compound, symmetry, system, method, result
Ba2Pd4CuSb3, P-4m2, 121Sb Mössbauer spectrum, r²SCAN, average isomer shift relative to InSb 1.02 mm/s
monoclinic Ba₃Si₂P₄, "C2/c, #15", -, r2SCAN+rVV10, modulus of rigidity (G) 27.3 GPa; E 68.6 GPa; ν 0.26; density 3.88 g/cm^3; hydrostatic bulk modulus 47.1 GPa; universal anisotropy index A^U 0.71
orthorhombic Zn₂Ti₂SnO₇, "Cmcm, #63", -, r²SCAN, abs(CQ) for Ti 18.7 MHz; highest-frequency Ti NQR line 3.99 MHz; principal component of the electric field gradient at the tin site -14.8 ×10²¹ V/m²; electric field gradient asymmetry η at the tin nucleus 0.41
tetragonal Cr₂CoRh₉, "P4/mmm, #123", -, r²SCAN, total magnetic moment per atom 0.05 μB per atom